compound	space group	method	remark	E_f [eV/atom]
NaBaAgGeSe4	I-4	optB88-vdW	doubtful: it includes the strain energy of another functional's geometry	-0.95
Ti2VMoSi4	Pmm2	r2SCAN	-	-0.36
TaRhGe	F-43m	MS-PBEl	-	-0.60
Zr3AlC	Pm-3m	PET-MAD-S 1.6 (machine-learned potential)	-	-0.69
Y6Pt3Al2Ga	C2	PET-OMat-S (machine-learned potential)	-	-0.88
Hg5Zn2S7	I-4m2	AM05	doubtful: it includes the strain energy of another functional's geometry	-0.30
Mg4N2BrI	R-3m	TM	-	-0.93
ordered AlSb0.25P0.75	P2_1	LDA	doubtful: it includes the strain energy of another functional's geometry	-0.33